First-principles data

Q: What does ωB97M-V/SMD//B3LYP-D4 give for the oxidation of the Si–Sn bond in the SiGeSn cluster model SiF₃-SnH₃ by HO₂⁻ in water (3 extra explicit H2O, [etchant] = 1 M, multistep oxidation pathway) (remark: this method missed its lab check)?
A: The ΔG of the reactant complex vs. separated reactants (25 °C) is 17.4 kJ/mol, the Gibbs energy of activation for TS1 measured from the separated reactants (Si-O formation and H transfer, 25 °C) is 19.5 kJ/mol, the relative free energy ΔG of the adduct IM1 at 25 °C (separated reactants taken as zero) is -59.2 kJ/mol, the ΔG of TS2 vs. separated reactants (Si–Sn cleavage, 25 °C) is -37.3 kJ/mol, the ΔG(separated reactants → Int2) at 25 °C, with the bond cleaved and a new substituent on the central atom is -58.1 kJ/mol and the Gibbs free energy of intermediate 3 (bond cleaved, new group on the central atom) relative to the separated reactants at 25 °C is -49.1 kJ/mol.

Task: estimate the ωB97M-V/C-PCM//B3LYP-D4 result for the aqueous cleavage of the Si-O bond of Si(OSiH3)(OH)2-OSiH3 (a cluster model of SiO2) by water (helped by acetic acid) (extra explicit waters: 3, etchant: 1 M, mechanism: associative) (remark: this method missed its lab check).
Answer: ΔG of the reactant complex vs. separated reactants (25 °C) 18.5 kJ/mol, G(TS1) − G(separated reactants) for Si–O formation at 25 °C 63.6 kJ/mol, relative free energy ΔG of the adduct IM1 at 25 °C (separated reactants taken as zero) 53.2 kJ/mol, Gibbs free energy change from the separated reactants to the second intermediate, an adduct, at 25 °C 87.2 kJ/mol, Gibbs free energy of the third intermediate (adduct) relative to the separated reactants at 25 °C 76.5 kJ/mol and Gibbs free energy of the product complex relative to the separated reactants at 25 °C 35.4 kJ/mol

Task: estimate the r2SCAN-D4/SMD//B3LYP-D4 result for the aqueous cleavage of the Zn-O bond of Zn(OH)(H2O)2-OIn(OH)2(H2O) (a cluster model of an oxide of In, Ga, Zn or Sn, such as IGZO or ITO) by water (neat H₂O, hydrolytic route, 3 added explicit H₂O) (remark: this method missed its lab check; includes the metal's uptake of water; the metal may hold too few waters; forms with a further bridge, which can be much lower, were left out).
Answer: ΔG of the reactant complex vs. separated reactants (25 °C) -15.9 kJ/mol, Gibbs free energy of activation for Zn–O bond cleavage at 25 °C relative to the separated reactants 20.6 kJ/mol and Gibbs free energy of the product complex relative to the separated reactants at 25 °C 0.5 kJ/mol

Q: What does PBE0-D3(BJ)/SMD//B3LYP-D4 give for peracetic acid oxidation of the Ge-H bond of the germanium model cluster Ge(GeH₃)₂F-H in water (3 extra explicit H2O, [etchant] = 1 M, multistep oxidation pathway) (remark: this method missed its lab check)?
A: The ΔG of the reactant complex vs. separated reactants (25 °C) is 23.0 kJ/mol, the Gibbs energy of the addition intermediate at 25 °C measured from the isolated reactants is 25.9 kJ/mol, the Gibbs energy of the second transition state relative to the separated reactants (Ge-O forms, H-O forms, Ge-H breaks, Ge-O breaks and O-O breaks, 25 °C) is 99.1 kJ/mol and the Gibbs free energy of the product complex relative to the separated reactants at 25 °C is -362.8 kJ/mol.